Computed values

Compound & Space group & System & Functional & Theoretical band gap [eV] \\
\hline
(11$\bar{2}$0)-oriented rhombohedral ZnSiPAs surface & R3m, rhombohedral & 9.7 Å thick layer & PBE+D3 & 0.00 \\
(100)-oriented orthorhombic cobalt nickel boride CoNiB$_{2}$ surface & Pmn2$_{1}$, orthorhombic & 4.5 Å thick layer & r²SCAN+rVV10 & 0.00 \\
tetragonal indium gallium phosphide In$_{2}$GaP$_{3}$ & I$\bar{4}$m2, tetragonal & - & HSE06@PBE & 1.61 \\
hexagonal scandium indium gallium oxide ScIn$_{2}$GaO$_{6}$ & P$\bar{6}$m2, hexagonal & - & PBE & 1.68 \\